First-principles data

crystal & symmetry & system & functional & surface energy σ [J/m²] \\
\hline
Pt$_{3}$Zr$_{7}$ & P6$_{3}$mc & (11-20) slab & r2SCAN & 1.7 \\
V$_{2}$Ni$_{2}$SrO$_{8}$ & I4$_{1}$cd & (112) slab & r²SCAN+U & 1.0 \\
Zn$_{5}$Au$_{5}$Nd$_{2}$ & Pmmm & (120) slab & r2SCAN & 1.1 \\
TaLi$_{5}$O$_{5}$ & C2/m & (010) slab & r2SCAN & 0.7 \\
ordered Ba$_{0.5}$Sr$_{0.5}$La$_{4}$Si$_{3}$O$_{13}$ & P3 & (10-12) slab & r2SCAN & 1.1 \\
Al$_{3}$Fe$_{4}$Si & P4/mmm & (103) slab & r2SCAN & 1.8 \\
SrSi$_{2}$ & Pnma & (001) slab & r²SCAN+rVV10 & 0.7 \\
TcNb$_{2}$Zr & Immm & (013) slab & r2SCAN & 2.4 \\